DFT results

## low-density a-InGaZnO4 model with ρ = 5.24 g·cm⁻³, In atom (bonded to 5 O at 2.06 to 2.29 Å), defect-free quenched configuration #6
LAK on r2SCAN geometries results
remark: such values missed their lab check, which had only other elements; a learned potential made the glass; the sign means little, as η is near 1
¹¹⁵In quadrupolar coupling constant C_Q: -167 MHz